First-principles data

Formula & Symmetry & Case & Method & Smallest nearest-neighbour separation between silicon atoms [Å] & Shortest Si–Ta distance [Å] & Smallest nearest-neighbour separation between tantalum atoms [Å] \\
\hline
tantalum silicide Ta₂Si & I4/mcm & vacancies created by randomly removing Si atoms, c = 6.2/100 per lattice site, or 19% relative to Si sites only & PBEsol & 2.44 & 2.53 & 2.69 \\